DFT results

## SiC (110) (F-43m) covered by SrBi2O4 (100)
r2SCAN+rVV10 results
work of separation (WoS): 1.46 J m⁻²
closest atomic contact across the interface: 1.63 Å
interface dipole Δ: -2.21 eV

## Fd-3m Pd13Te3(100) on Fm-3m NaBr(100)
r2SCAN+rVV10 results
remark: this method failed a lab check: work of separation
work of separation (WoS): 0.647 J m⁻²

## MnGa (001) covered by VN (100)
r2SCAN+rVV10 results
work of separation (WoS): 3.35 J m⁻²
closest atomic contact across the interface: 1.98 Å

## cubic CuI (111)B covered by In (101), coincidence cell 3
r2SCAN+rVV10 results
remark: this method failed a lab check: work of separation
work of separation (WoS): 0.497 J m⁻²

## SeO2 (100) covered by Mo (110)
r2SCAN+rVV10 results
remark: this method failed a lab check: work of separation
work of separation (WoS): 4.42 J m⁻²

## Cmcm DyCl3(001) on F-43m ZnSe(100)
r2SCAN+rVV10 results
work of separation (WoS): 0.187 J m⁻²
closest atomic contact across the interface: 3.04 Å
interface dipole Δ: -0.343 eV

## Li3Sb (100) covered by Ag (100)
r2SCAN+rVV10 results
remark: this method failed a lab check: work of separation
work of separation (WoS): 1.33 J m⁻²

## SiGe (110) covered by SiO2 (101) (P43212)
r2SCAN+rVV10 results
work of separation (WoS): 1.98 J m⁻²
closest atomic contact across the interface: 1.65 Å
interface dipole Δ: 1.10 eV